First-principles data

bare Pt(111), surface Pt atom (bonded to 9 Pt, and to Ti of the adsorbate; 0.2 Å above the adsorbate-free surface's top heavy atom; one of 2 alike) beside the adsorbed product of the step TiCl3* → TiCl2* + Cl* (earlier: TiCl4 dissociates at its bond to Cl), coverage 0.94 per nm²; r²SCAN ΔSCF on r²SCAN+rVV10 geometries (remark: its lab check passed, but had no case like this; the program warned about the relaxation's electronic state; the product may have lower forms); core-level Pt 4f7/2 binding energy (from the Fermi level, calibrated to one measured line) 71.50 eV; core-level Pt 4f7/2 binding-energy shift (relative to the substrate's own line) 0.44 eV; initial-state part of the Pt 4f7/2 shift (relative to the substrate's own line) 0.04 eV; final-state (screening) part of the Pt 4f7/2 shift (relative to the substrate's own line) 0.40 eV